Calculated properties

With PBEsol, we obtain for Ag1 C4 Cu1 N6 (#38) (biaxial ε_∥ = -1%, (001) plane) a conduction-band effective mass of 0.38 m0.
With HSE06+D3, we obtain for C8H12P4 (#2) (remark: doubtful) a conduction-band effective mass of 2.11 m0.
With LAK, we obtain for Br3 Cs2 I2 Tl3 (#12) a conduction-band effective mass of 0.97 m0.
Calculations on As2 O2 S1 (#5) with HSE06+D3 yield a conduction-band effective mass of 0.82 m0.
With PBEsol, we obtain for AlSn2NbO6 (Amm2) (remark: doubtful) a conduction-band effective mass of 0.88 m0.
Calculations on K2 Pd1 Se2 (#36) (lattice parameters set to K2PdS2 values) with LDA yield a conduction-band effective mass of 0.61 m0.
With PBEsol, we obtain for ordered Ba0.5Sr0.5CaZnN2 (#38) (remark: doubtful) a conduction-band effective mass of 0.36 m0.
With PBEsol, we obtain for Li1 Lu1 O2 (#141) a conduction-band effective mass of 0.42 m0.
Calculations on K1 O3 Ru1 (#14) with optPBE-vdW (remark: doubtful: the gap is so narrow that the bands may be inverted) yield a conduction-band effective mass of 4.63 m0.
Calculations on Cs1 H1 I2 (#140) (under uniaxial strain of -0.5% in the [100] direction) with r2SCAN yield a conduction-band effective mass of 0.67 m0.
With PBEsol, we obtain for Mg3 S4 Se1 Sr3 Te1 (#5) (remark: doubtful) a conduction-band effective mass of 0.44 m0.
With r2SCAN, we obtain for SrPb2SnTe4 (P4/mmm) a conduction-band effective mass of 0.15 m0.
With PBEsol, we obtain for ZnP2 (Pna21) (at 10 GPa) a conduction-band effective mass of 0.44 m0.
Calculations on Al3 B1 P3 Sb1 (#38) with OFR2 yield a conduction-band effective mass of 0.37 m0.
With GLLB-SC, we obtain for C1 F1 Sr1 (#12) (biaxial ε_∥ = -4.5%, (001) plane) a conduction-band effective mass of 1.02 m0.
Calculations on ordered Cd0.6Zn0.4Te0.8Se0.2 (#8) (at a pressure of 3 GPa) with PBEsol yield a conduction-band effective mass of 0.07 m0.